An I atom (bonded to Hf of the surface; accepting an H bond from O) of reacted SiI4 (split into I3Si (on O) and I (on Hf)) on OH-terminated amorphous HfO2 (6.7 OH nm⁻²) (coverage 0.84 × 10¹⁴ cm⁻²) was studied in r2SCAN+rVV10 (remark: one small patch, and a learned potential made the glass; other products may be lower), where its adsorbate–surface I–Hf bond length equals 3.18 Å, its H···A distance as acceptor A in O–H···A equals 2.78 Å and its height z (z = 0 at the top heavy atom of the adsorbate-free surface) equals -1.0 Å.
Within r2SCAN+rVV10, an I atom (bonded to Hf, and to Si of the surface) of intact adsorbed HfI4 on clean NiSi(010) (Pnma setting, b the shortest axis) (coverage 0.89 × 10¹⁴ cm⁻²) (remark: the thin slab distorts; the surface is metastable, as it has a lower form; partly dissociated, with a bond stretched by over 18%; at best metastable, as a reacted form is lower) is found to have a bonded I–Hf distance of 3.21 Å, an adsorbate–surface I–Si bond length of 2.64 Å and a height z (z = 0 at the top heavy atom of the adsorbate-free surface) of 2.3 Å.